DFT results

Task: estimate the optPBE-vdW result for C6H6S6 [P21/c].
Answer: direction-averaged hole mass m_h (harmonic mean) 3.648 m_e